Computed values

formula & symmetry & system & method & remark & formation energy [eV] \\
\hline
trigonal Sn3Ge2Si3 & P3m1, No. 156 & neutral V(Ge) (next to 4 Si), 32-atom cell, from the pure elements & SevenNet-l3i5 (machine-learned potential) & doubtful: the cell's symmetry or starting geometry may have kept it from a lower structure & 1.3 \\